First-principles data

Formula; Space group; Case; Theory; Remark; Result
Ga7AlAs8; F-43m; interstitial Fe, an ordered alloy; DD-RSH-CAM; "a lower state may be missing; this method missed its lab check on levels"; "no-phonon line energy for electron trapping by the defect in charge state +2 0.96 eV; relaxation energy for electron capture in charge state +2 0.34 eV; E_em (radiative e⁻ capture, initial charge +2) 0.62 eV; emission bandwidth at room temperature for electron capture by a center of charge +2 0.32 eV"
Mg₃CdTe₄; No. 215; carbon substituting for magnesium, ordered alloy; r2SCAN+rVV10 with HSE06 band edges; -; "no-phonon line energy for electron trapping by the defect in charge state +1 1.76 eV; relaxation energy for electron capture in charge state +1 0.39 eV; avg. phonon energy (e⁻ capture at q = +1) 20 meV; lower bound on the HR factor for electron capture at charge +1 19.4; classical nonradiative multiphonon (NMP) barrier for electron capture in charge state +1 1.18 eV; emission bandwidth at room temperature for electron capture by a center of charge +1 0.34 eV"
wurtzite BeO; No. 186; palladium in an interstitial position; r2SCAN with HSE06 band edges; a lower state may be missing; "no-phonon line energy for electron trapping by the defect in charge state +1 5.38 eV; relaxation energy for electron capture in charge state +1 1.29 eV; avg. phonon energy (e⁻ capture at q = +1) 97 meV; classical nonradiative multiphonon (NMP) barrier for electron capture in charge state +1 3.25 eV; emission bandwidth at room temperature for electron capture by a center of charge +1 0.85 eV"
In4AsP3; P-43m; interstitial Fe, an ordered alloy; hybrid DFT (HSE06); "a lower state may be missing; this method missed its lab check on levels"; "ZPL for capture of a valence-band hole (initial charge state +1) 0.64 eV; Franck–Condon shift for hole capture at charge +1 0.20 eV; average phonon energy ⟨ħω⟩ for hole trapping at a defect of charge +1 24 meV; lower limit on the Huang–Rhys factor for hole capture by a center of charge +1 8.0; classical hole capture barrier (q = +1) 0.25 eV; PL peak position for radiative hole capture by the +1 charge state 0.45 eV"